We ran vdW-DF-cx on a two-dimensional structure of ZrSe2 (zirconium diselenide) (space group R-3m, rhombohedral) (4L) (remark: doubtful) and found that its electron effective mass is 0.36 m_0. We ran r2SCAN+rVV10 on Sr2CuAsO (space group P21/m) and found that its electron effective mass is 0.74 m_0. We ran r2SCAN meta-GGA on MgBeZn2O4 (space group I-42m, tetragonal) and found that its electron effective mass is 0.32 m_0. We ran DFT-LDA on SnHgS2 (space group P-3m1, trigonal) (remark: doubtful: the gap is so narrow that the bands may be inverted) and found that its electron effective mass is 0.30 m_0. When Ca2CdAsBi (space group Cmc21, orthorhombic) is calculated with DFT-LDA (remark: doubtful: the gap is so narrow that the bands may be inverted), the electron effective mass is 0.06 m_0. We ran DFT (PBEsol) on Zr2PdS6 (space group P-1, triclinic) and found that its electron effective mass is 0.36 m_0. When MgZn2CdO4 (space group Pmmm) is calculated with DFT (PBEsol), the electron effective mass is 0.18 m_0. When ordered In0.5Al0.5P0.25As0.75 (space group Cmm2, orthorhombic) is calculated with r2SCAN meta-GGA, the electron effective mass is 0.11 m_0. We ran r2SCAN+D3(BJ) on ordered GaTe0.25Se0.25S0.5 (space group Pm, monoclinic) and found that its electron effective mass is 0.30 m_0. When TlSbTeO6 (space group P312, trigonal) is calculated with EV93, the electron effective mass is 0.42 m_0. We ran HISS on BaMgAsH (space group P3m1, trigonal) (remark: doubtful) and found that its electron effective mass is 0.35 m_0. When HgZnSe2 (space group Pna21) is calculated with r2SCAN meta-GGA, the electron effective mass is 0.05 m_0. We ran HSEsol+SOC on RbMgIrCl6 (space group P312, trigonal) (remark: doubtful) and found that its electron effective mass is 4.83 m_0. When ordered Cs0.8K0.2H (space group R-3m, rhombohedral) is calculated with DFT (PBEsol) (remark: doubtful), the electron effective mass is 0.47 m_0. We ran r2SCAN+D3(BJ) on ReSTe (space group P-1) (remark: doubtful: two programs disagree under rVV10) and found that its electron effective mass is 0.72 m_0. We ran r2SCAN meta-GGA on PbGeN6Br2 (space group Pm, monoclinic) and found that its electron effective mass is 0.54 m_0.